Computed values

Calculations on GaAlAs2 (P-4m2) with Zn on 12.5% of the Ga sites (1.4×10²¹ cm⁻³) (ordered alloy, periodic array of neutral dopants, at the undoped r2SCAN lattice, site symmetry -42m) with DFT (r2SCAN) (remark: not checked against measurements) yield a mean Zn nearest-neighbour bond length of 2.449 Å, a shift of Zn away from its nominal lattice site of 0.00 Å and a mean undoped-host bond length at the substitution site of 2.460 Å.